DFT results

HSE06 hybrid DFT run on α-Al2O3 (space group R-3c), Be on Al's site, charge +1, spin 1, about C1 symmetry, nucleus: O with 4 Al at 1.87 to 2.03 Å, 2.48 Å from the atom with the most spin finished: isotropic hyperfine interaction with the oxygen-17 nucleus = -8.77 MHz, anisotropic ¹⁷O hyperfine coupling constant b (A∥ = a + 2b) = -10.6 MHz, ¹⁷O nuclear quadrupole coupling e²Qq/h = -0.95 MHz, η = 0.84, atomic spin population (Voronoi partitioning) = 0.120 electrons, N_s↑ − N_s↓ in the atom's PAW sphere = 0.003 electrons
PBEsol on HSE06 geometries run on cubic O₃Y₂, Co_Y, charge +2, spin 3, on the Y site with 6 O at a mean 2.28 Å, about C1 symmetry, nucleus: O with 1 Co at 1.83 Å and 3 Y at 2.40 to 2.46 Å, 1.83 Å from the atom with the most spin (remark: a lower, rearranged state exists) finished: isotropic hyperfine interaction with the oxygen-17 nucleus = -9.75 MHz, anisotropic ¹⁷O hyperfine coupling constant b (A∥ = a + 2b) = -2.05 MHz, ¹⁷O nuclear quadrupole coupling e²Qq/h = -2.31 MHz, atomic spin population (Voronoi partitioning) = 0.392 electrons
r2SCAN on HSE06 geometries run on HfO₄Zr (space group Pc, no. 7), (Mg_Hf + V_O) complex, polar orthorhombic phase, Hf and Zr in alternate (001) planes, charge +1, spin 1/2, on the O site with 2 Hf and 1 Zr at a mean 2.11 Å, about C1 symmetry, nucleus: O with 2 Zr at 2.15 to 2.26 Å and 1 Mg at 2.21 Å, with the most spin (remark: this charge is never the stable one; in a test radical the isotropic part was over 25% off the all-electron value) finished: isotropic hyperfine interaction with the oxygen-17 nucleus = -91.2 MHz, anisotropic ¹⁷O hyperfine coupling constant b (A∥ = a + 2b) = -114 MHz
r2SCAN on HSE06 geometries run on baddeleyite-type HfO₂, (Nb_Hf + Sr_Hf) complex, charge -2, spin 1/2, about C1 symmetry, nucleus: O with 1 Hf at 1.98 Å, 1 Nb at 1.99 Å and 1 Sr at 2.43 Å, 1.99 Å from the atom with the most spin (remark: in a test radical the isotropic part was over 25% off the all-electron value) finished: isotropic hyperfine interaction with the oxygen-17 nucleus = -0.46 MHz, anisotropic ¹⁷O hyperfine coupling constant b (A∥ = a + 2b) = -4.82 MHz
PBEsol on HSE06 geometries run on hafnon (HfO₄Si), (Al_Si + Ti_Hf) complex, charge +1, spin 1, about C1 symmetry, nucleus: O with 1 Al at 1.76 Å, 1 Ti at 1.95 Å and 1 Hf at 2.81 Å, 2.89 Å from the atom with the most spin finished: isotropic hyperfine interaction with the oxygen-17 nucleus = -19.0 MHz, anisotropic ¹⁷O hyperfine coupling constant b (A∥ = a + 2b) = -34.5 MHz, ¹⁷O nuclear quadrupole coupling e²Qq/h = -7.02 MHz, atomic spin population (Voronoi partitioning) = 0.545 electrons
r2SCAN on HSE06 geometries run on quartz (O₂Si) (space group P3₂21, no. 154), (Ge_Si + Kᵢ) complex, charge 0, spin 1/2, about C1 symmetry, nucleus: O with 1 Si at 1.59 Å, 1 Ge at 1.90 Å and 1 K at 2.56 Å, 1.9 Å from the atom with the most spin (remark: this charge is never the stable one; in a test radical the isotropic part was over 25% off the all-electron value) finished: isotropic hyperfine interaction with the oxygen-17 nucleus = -156 MHz, anisotropic ¹⁷O hyperfine coupling constant b (A∥ = a + 2b) = -26.5 MHz
r2SCAN on HSE06 geometries run on A-type La₂O₃, (Ge_La + Oᵢ) complex, charge 0, spin 1/2, about C1 symmetry, nucleus: O with 4 La at 2.31 to 2.62 Å, part of the defect, 5.65 Å from the atom with the most spin (remark: this charge is never the stable one; in a test radical the isotropic part was over 25% off the all-electron value) finished: isotropic hyperfine interaction with the oxygen-17 nucleus = 0.01 MHz, anisotropic ¹⁷O hyperfine coupling constant b (A∥ = a + 2b) = -0.06 MHz
DD-PBE0 on HSE06 geometries run on baddeleyite (O₂Zr), (Ca_Zr + Si_Zr) complex, charge -1, spin 1/2, about C1 symmetry, nucleus: O with 1 Si at 1.69 Å, 1 Zr at 2.16 Å and 1 Ca at 2.61 Å, 2.13 Å from the atom with the most spin (remark: this charge is never the stable one) finished: isotropic hyperfine interaction with the oxygen-17 nucleus = -69.3 MHz, anisotropic ¹⁷O hyperfine coupling constant b (A∥ = a + 2b) = -53.1 MHz, ¹⁷O nuclear quadrupole coupling e²Qq/h = 5.88 MHz, atomic spin population (Voronoi partitioning) = 0.318 electrons
DD-PBE0 on HSE06 geometries run on B1 MgO, (N_O + V_Mg) complex, charge +1, spin 1, about Cs symmetry, nucleus: O with 5 Mg at 2.00 to 2.07 Å, 2.97 Å from the atom with the most spin finished: isotropic hyperfine interaction with the oxygen-17 nucleus = -2.07 MHz, anisotropic ¹⁷O hyperfine coupling constant b (A∥ = a + 2b) = -1.30 MHz, ¹⁷O nuclear quadrupole coupling e²Qq/h = 1.07 MHz, atomic spin population (Voronoi partitioning) = 0.011 electrons